Simulation summary

S-decorated O vacancy near the interface of amorphous Al2O3 on amorphous In3GaZn2O8, 0.4 Å into the amorphous In3GaZn2O8 from interface 1
functional: HISS
remark: one site in one model; a metastable level in HSE06; the passivant doesn't stay bonded at the defect; includes a wider rearrangement of the stack; the same calculation in HSE06 missed its lab check
transition level above valence band of amorphous In3GaZn2O8 (+3/+2): 1.37 eV

interstitial H near the interface of amorphous HfO2 on amorphous In3GaZn2O8, 2.9 Å into the amorphous HfO2 from interface 2, bonded to 1 O at charge +1, bonded to 2 Hf + 1 Zn at charge -1
functional: TASK
remark: one site in one model; one charge is only metastable; its depth differs with its charge; the same calculation in HSE06 missed its lab check
transition level above valence band of amorphous In3GaZn2O8 (+1/-1): 2.72 eV